DFT results

| compound | symmetry | functional | DOS near E_F (about ±0.4 eV) [states/eV per atom] |
|---|---|---|---|
| HfZr2TiN4 | P2/m | r2SCAN+rVV10 | 0.365 |